First-principles data

Q: What does r2SCAN+SOC give for Hf3SnO8 in P-43m?
A: The volume is 11.0 A^3/atom.

Q: What does PBEsol give for MnCoAs₄ in P2/m?
A: The volume is 15.0 A^3/atom.

Task: estimate the HSE06 result for SrCaBr₂ in R3̄m (+3% uniaxial strain parallel to [11̄00]).
Answer: volume 44.5 A^3/atom

Task: estimate the r2SCAN+D4 result for MgZnO₂ in Pmn2₁.
Answer: volume 12.2 A^3/atom

Task: estimate the LDA result for Zn₂SnSiAs₄ in I4̄2m (under 1 GPa pressure).
Answer: volume 22.2 A^3/atom

Q: What does MACE-MPA-0 (machine-learned potential) give for ZnSnP₂ (zinc tin phosphide) in R3m?
A: The volume is 23.1 A^3/atom.

Task: estimate the r2SCAN result for RuPdSi in P4/nmm.
Answer: volume 14.8 A^3/atom

Q: What does optPBE-vdW give for YPdCdGe₂ in F222?
A: The volume is 20.1 A^3/atom.